First-principles data

| Formula | Case | Theory | Remark | Log10 of the net rate per site in s⁻¹, ignoring competing reactions (150 °C) | Log10 of the net rate per site in s⁻¹, ignoring competing reactions (250 °C) | Log10 of the net rate per site in s⁻¹, ignoring competing reactions (350 °C) |
|---|---|---|---|---|---|---|
| amorphous SiO2 surface with an OH density of 4.1 nm⁻² | reaction O-H* + Ru(EtCp)2 → O-Ru(EtCp)* + EtCpH (Ru(EtCp)2 = bis(ethylcyclopentadienyl)ruthenium) at a full inhibitor layer of trimethoxy(propyl)silane (bound by Si(nPr)(OMe)3 + H* → SiC5H13O2* + CH4O; 2.8 per nm²), 1.45 nm² slab cell, gas phase at 10 Pa | transition-state theory on rev-vdW-DF2//r2SCAN+rVV10 | not checked against measurements; from a constrained structure, not a true saddle; one patch of a glass that a learned potential made; the final products' energy is unknown; the slab has a lower form; with estimated vibrations | -80.2 | -65.5 | -55.5 |
| amorphous Si3N4 with surface densities of 4.3 NH2 and 4.3 NH per nm² | reaction N-H* + HfCp(NMe2)3 → N-Hf(C5H5)(NMe2)2* + HNMe2 (HfCp(NMe2)3 = (cyclopentadienyl)tris(dimethylamido)hafnium) at a full inhibitor layer of CF3COOH (bound by CF3COOH + NH2* → C2O2F3* + NH3; 3.4 per nm²), less one molecule per cell,, 1.16 nm² slab cell, gas phase at 10 Pa | transition-state theory on rev-vdW-DF2//r2SCAN+rVV10 | not checked against measurements; an unconfirmed saddle; its edge-sharing tetrahedra may be unusually reactive; one patch of a glass that a learned potential made; the slab has a lower form; with estimated vibrations | -17.3 | -15.2 | -13.8 |